reaction of TaF$_{3}$I$_{2}$ with HI to form TaF$_{2}$I$_{3}$ and HF in the gas phase; ωB97X-D3(BJ); d(Ta–I) of the new bond in the first product 2.61 angstrom; Ta–I Mayer bond order in the first product (new bond) 1.21; first product's Hirshfeld charge on tantalum 0.54 e; distance between the newly bonded H and F atoms in the second product 0.93 angstrom; Mayer's bond order for the new hydrogen-fluorine bond in the second-listed product 0.97
the transition state of the gas-phase protolysis TaI5 + (CH3)3CNH2 → Ta((CH3)3CNH)I4 + HI, singlet path; ωB97X-D3(BJ); interatomic distance R(Ta-I) of the cleaving bond 3.13 angstrom; MBO(Ta–I) for the breaking bond 0.49; interatomic distance R(H-N) of the cleaving bond 1.68 angstrom; MBO(H–N) for the breaking bond 0.13; r_Ta–N (forming bond) 2.03 angstrom; MBO of the forming Ta–N bond 1.02